tetragonal Cd2Pt3Fe (P4/mmm) | LDA | electronic DOS in a window of about ±0.2 eV centered on the Fermi energy 0.589 states/eV per atom | near-EF spin polarization -49.33 % | highest spin magnetic moment among all atomic sites 2.927 μB
tetragonal CoRh2As (I4/mmm) | WC | electronic DOS in a window of about ±0.2 eV centered on the Fermi energy 0.587 states/eV per atom | average band velocity magnitude at EF 3.689 10⁵ m/s | near-EF spin polarization -6.57 % | highest spin magnetic moment among all atomic sites 1.583 μB
tetragonal Mo2Hf5 (I4/mmm) | HSE06 | electronic DOS in a window of about ±0.2 eV centered on the Fermi energy 0.914 states/eV per atom
rhombohedral Nb5CN4 (R-3m), at 10 GPa | r2SCAN | electronic DOS in a window of about ±0.2 eV centered on the Fermi energy 0.392 states/eV per atom
B2 CoSi | HSE06 | electronic DOS in a window of about ±0.2 eV centered on the Fermi energy 0.096 states/eV per atom | near-EF spin polarization 47.21 % | highest spin magnetic moment among all atomic sites 1.026 μB
hexagonal Ni2Pt2CoFe (P-6m2) | PBEsol | electronic DOS in a window of about ±0.2 eV centered on the Fermi energy 0.852 states/eV per atom | near-EF spin polarization -65.35 % | highest spin magnetic moment among all atomic sites 2.878 μB
cubic BiTi (Pm-3m) | LAK | electronic DOS in a window of about ±0.2 eV centered on the Fermi energy 1.252 states/eV per atom | average band velocity magnitude at EF 3.773 10⁵ m/s
monoclinic Nb2CrTaC4 (C2/m) | MS1 | electronic DOS in a window of about ±0.2 eV centered on the Fermi energy 0.321 states/eV per atom | near-EF spin polarization -1.14 % | highest spin magnetic moment among all atomic sites 2.281 μB
tetragonal Sn5GaMg4 (P4/mmm), +2% uniaxial strain along [110] | r2SCAN | electronic DOS in a window of about ±0.2 eV centered on the Fermi energy 0.410 states/eV per atom | strain-induced change in total energy 0.826 meV per atom | axial stress under uniaxial loading (tensile positive) 0.491 GPa
tetragonal Ga4CuNi5 (P4/mmm) | GAM | electronic DOS in a window of about ±0.2 eV centered on the Fermi energy 0.496 states/eV per atom
tetragonal Al3Cr4 (I4/mmm), -0.8% biaxial strain in the (001) plane | PBEsol | electronic DOS in a window of about ±0.2 eV centered on the Fermi energy 0.514 states/eV per atom | near-EF spin polarization -6.27 % | highest spin magnetic moment among all atomic sites 0.770 μB | strain-induced change in total energy 1.707 meV per atom | direction-averaged in-plane stress σip (positive for tension) -2.497 GPa
trigonal Cu3Nb2Ti2 (P3m1) | PBEsol | electronic DOS in a window of about ±0.2 eV centered on the Fermi energy 1.090 states/eV per atom
rhombohedral Al4IrCo2 (R-3m) | LDA | electronic DOS in a window of about ±0.2 eV centered on the Fermi energy 0.572 states/eV per atom
rhombohedral Ni3Co3W2 (R32), +2.25% biaxial strain in the (0001) plane, other dimensions held | r2SCAN | electronic DOS in a window of about ±0.2 eV centered on the Fermi energy 0.709 states/eV per atom | direction-averaged in-plane stress σip (positive for tension) 13.01 GPa
TiCo2Ni (I-4m2) | r2SCAN (remark: doubtful) | electronic DOS in a window of about ±0.2 eV centered on the Fermi energy 0.662 states/eV per atom | average band velocity magnitude at EF 3.289 10⁵ m/s | near-EF spin polarization -48.01 % | highest spin magnetic moment among all atomic sites 1.656 μB
orthorhombic CuRuMoW (Pmm2), at 10 GPa | LDA+SOC | electronic DOS in a window of about ±0.2 eV centered on the Fermi energy 0.735 states/eV per atom | average band velocity magnitude at EF 3.920 10⁵ m/s
tetragonal SnMgSe2 (P4/mmm) | WC | electronic DOS in a window of about ±0.2 eV centered on the Fermi energy 0.073 states/eV per atom
hexagonal Zn3Ru2Y (P6/mmm) | r2SCAN | electronic DOS in a window of about ±0.2 eV centered on the Fermi energy 0.699 states/eV per atom | VRH shear modulus G 47.86 GPa | VRH Young's modulus 128.6 GPa | stiffness matrix element C11 176.5 GPa | stiffness matrix element C12 114.0 GPa | stiffness matrix element C13 98.24 GPa
Heusler MnCo2Si (Fm-3m) | LDA (remark: doubtful: the average over energy may be far from the value at the Fermi level itself, and can even change the other way) | electronic DOS in a window of about ±0.2 eV centered on the Fermi energy 0.372 states/eV per atom | average band velocity magnitude at EF 4.376 10⁵ m/s | near-EF spin polarization 55.49 %
face-centered cubic Ni, +1.5% uniaxial strain along [111], other dimensions held | PBEsol | electronic DOS in a window of about ±0.2 eV centered on the Fermi energy 1.708 states/eV per atom | average band velocity magnitude at EF 2.763 10⁵ m/s | near-EF spin polarization -80.19 % | highest spin magnetic moment among all atomic sites 0.616 μB | strain-induced change in total energy 2.773 meV per atom | axial stress under uniaxial loading (tensile positive) 5.882 GPa; vs lab value: unstrained Ni (fcc, Fm-3m): ordered moment 0.6 μB (for Ni, 0 K, neutron diffraction)
cubic SnAlZr6C2 (Fm-3m) | PBEsol | electronic DOS in a window of about ±0.2 eV centered on the Fermi energy 0.549 states/eV per atom | VRH shear modulus G 56.19 GPa | VRH Young's modulus 149.3 GPa | stiffness matrix element C11 244.9 GPa | stiffness matrix element C12 95.94 GPa | stiffness matrix element C44 46.47 GPa
hexagonal Pb3Au2 (P63/mmc), +1% biaxial strain in the (0001) plane, other dimensions held | LAK | electronic DOS in a window of about ±0.2 eV centered on the Fermi energy 0.484 states/eV per atom
NiAs-type PtSn (P63/mmc) | r2SCAN | electronic DOS in a window of about ±0.2 eV centered on the Fermi energy 0.348 states/eV per atom | average band velocity magnitude at EF 10.30 10⁵ m/s | VRH shear modulus G 48.47 GPa | VRH Young's modulus 130.9 GPa | stiffness matrix element C11 187.7 GPa | stiffness matrix element C12 134.2 GPa
rhombohedral In4SeS2 (R-3m) | r2SCAN+SOC (remark: doubtful) | electronic DOS in a window of about ±0.2 eV centered on the Fermi energy 0.369 states/eV per atom